DFT results

With optPBE-vdW, we obtain for GeNiSn (space group F-43m) a formation enthalpy of -0.10 eV per atom.

With HSE06, we obtain for GaLaOSe2 (space group Aem2) a formation enthalpy of -1.95 eV per atom.

With HSE06, we obtain for ordered PdIn0.5Ga0.5 (space group P4/mmm) a formation enthalpy of -0.73 eV per atom.

Calculations on Bi2CeCu3 (space group P-3m1) with HSE06 yield a formation enthalpy of -0.28 eV per atom.

With PBEsol, we obtain for In2S3SnTe2 (space group P1) a formation enthalpy of -0.27 eV per atom.

Calculations on Cl4LiMgRb (space group I4mm) with rSCAN yield a formation enthalpy of -2.03 eV per atom.

With optB88-vdW, we obtain for S2SeTeTi2 (space group P3m1) a formation enthalpy of -1.30 eV per atom.

Calculations on Mg2Na2PSb (space group P4/nmm) (2/2 superlattice) with optB88-vdW yield a formation enthalpy of -0.64 eV per atom.

Calculations on stannite CCdTS with r²SCAN+D3(BJ)+SOC yield a formation enthalpy of -0.58 eV per atom.

Calculations on LaPdCu2 (space group R3m) with PBEsol yield a formation enthalpy of -0.33 eV per atom.

With MACE-MPA-0 (machine-learned potential), we obtain for IrMo2Rh (space group P4/mmm) a formation enthalpy of -0.23 eV per atom.

With rVV10, we obtain for CoSi2 (space group P4/mmm) a formation enthalpy of -0.22 eV per atom. As measured, CoSi2 (Fm-3m) has a formation enthalpy of -24.6 kcal/mol, or -0.356 eV/atom (298 K).

Calculations on Al4AsIn2PSb4 (space group Cm) with PET-MAD-S 1.6 (machine-learned potential) yield a formation enthalpy of -0.27 eV per atom.

Calculations on NaLiAg2HfS4 (space group P-42m) with PBEsol yield a formation enthalpy of -0.97 eV per atom.

Calculations on Ag2CuSnTe4 (space group I-42m) with r²SCAN+rVV10 yield a formation enthalpy of -0.11 eV per atom.

With OFR2, we obtain for Al7Ba2Mg (space group P-4m2) a formation enthalpy of -0.28 eV per atom.

With PBEsol, we obtain for C2Hf3Si2V (space group P3m1) a formation enthalpy of -0.75 eV per atom.

With HSE06, we obtain for GaMnNi (space group P63/mmc) (remark: doubtful) a formation enthalpy of -0.38 eV per atom.

Calculations on MgCu2SiTe4 (space group I-42m) with r2SCAN yield a formation enthalpy of -0.34 eV per atom.

With LDA, we obtain for Ni6TaZn (space group P-6m2) (remark: doubtful: it includes the strain energy of another functional's geometry) a formation enthalpy of -0.25 eV per atom.

Calculations on AgTiZr (space group I4mm) with r2SCAN yield a formation enthalpy of -0.06 eV per atom.

With RPA@r²SCAN, we obtain for AuGeP (space group R3m) a formation enthalpy of -0.07 eV per atom.

Calculations on argyrodite ClLi6O5P with BLYP (remark: doubtful: it includes the strain energy of another functional's geometry) yield a formation enthalpy of -2.33 eV per atom.

Calculations on Ir2Si3 (space group P-3m1) with LDA yield a formation enthalpy of -0.50 eV per atom.